Task: estimate the optB88-vdW on rev-vdW-DF2 geometries result for an ordered monolayer of the phosphonic acid C12H11O3P (R-PO(OH)2 → RPO3H* + H*, R = biphenyl-4-yl, H* on a surface anion) on unpassivated (110) face of rutile-structured SnO2 (remark: this kind of calculation missed its lab check; sensitive to the slab's thickness; at one density or more, not every molecule is bonded to the surface; at one density or more, protons moved, so the layer isn't quite the equation's product; at one density or more, a proton has passed between the heads, so the equation gives their average form).
Answer: packing density with the lowest energy per molecule (out of 2.33, 3.11 and 4.66) 2.33 molecules/nm²